r2SCAN+U+rVV10 gives CrI2·2H2O [C2/m] a per-atom electron population of the occupied Cr(3d) states of 4.5, a normalized first moment of the occupied Cr 3d projected density of states about the VBM of -2.16 eV, a per-atom electron population of the occupied O(2p) states of 5.0, a normalized first moment of the occupied O 2p projected density of states about the VBM of -7.18 eV, a per-atom electron population of the occupied H(1s) states of 0.4 and a normalized first moment of the occupied H 1s projected density of states about the VBM of -9.58 eV. DFT (r2SCAN) predicts that As4Ca3Pd2 [C2/m] has an average QTAIM atomic volume of Ca of 14.0 Å^3, an average QTAIM atomic volume of Pd of 24.1 Å^3 and an average QTAIM atomic volume of As of 26.1 Å^3. hybrid DFT (HSE06) predicts that InPuO4 [Cmmm] has a calculated direct gap Eg^dir of 2.52 eV. r2SCAN+rVV10 shifted to the HSE06 gap gives ZnMnGa4Se8 [P-4] a n(E ⊥ c) at 589 nm of 2.76 and a n (E ∥ c, λ = 589 nm) of 2.75.